DFT results

formula & case & functional & remark & lower bound on the uptake rate on Ru(0001) relative to that on Ta$_{2}$O$_{5}$ at 150 °C, as log10 & lower bound on the uptake rate on Ru(0001) relative to that on Ta$_{2}$O$_{5}$ at 250 °C, as log10 & lower bound on the uptake rate on Ru(0001) relative to that on Ta$_{2}$O$_{5}$ at 350 °C, as log10 & upper bound on log10 of the uptake-rate ratio, Ru(0001) to Ta$_{2}$O$_{5}$, at 150 °C & upper bound on log10 of the uptake-rate ratio, Ru(0001) to Ta$_{2}$O$_{5}$, at 250 °C & upper bound on log10 of the uptake-rate ratio, Ru(0001) to Ta$_{2}$O$_{5}$, at 350 °C \\
\hline
clean (0001) surface of ruthenium in comparison with amorphous Ta$_{2}$O$_{5}$ bearing 4.7 OH per square nanometer & initial uptake of (2,4-dimethylpentadienyl)(ethylcyclopentadienyl)ruthenium with no inhibitor, precursor pressure at the surface 10 Pa & transition-state theory on r2SCAN+rVV10 (no better than guessing on published processes) & this method missed its lab check on sticking probabilities; first steps on ideal surfaces, not a film's selectivity; one patch of a glass that a learned potential made; the limits are for a further step that takes 1 s or no time; the slab has a lower form; this approach missed its lab check on selectivity; uptake on Ru(0001) may be too high; uptake on Ta2O5 may be too low & 0.0 & 5.5 & 5.3 & 8.2 & 8.4 & 7.2 \\